DFT results

1. bare W(100) surface, one impact of a neutral 25 eV He atom, normal incidence, impact parameters 1.16 Å and 1.63 Å to two topmost W atoms, T = 0 K: DFT (r2SCAN) (remark: not checked against measurements; a longer run might end differently; one trajectory, not a mean) irreversible energy change: relaxed slab with the He and all ejecta at rest, over the untouched slab and the free projectile 5.71 eV